Na2Te in Fm-3m, neutral Li_i defect, 24-atom supercell by DFT (PBEsol) (remark: doubtful) => net spin magnetization integrated over the cell 0.185 μB, highest spin moment of any atom 0.008 μB